Calculated properties

Calculations on orthorhombic rhodium hexafluoride with r²SCAN+rVV10 shifted to the HSE06 gap yield an a-axis refractive index at 589 nm of 2.29, a n_b(589 nm) of 2.25 and a refractive index along the c axis at 589 nm of 2.28.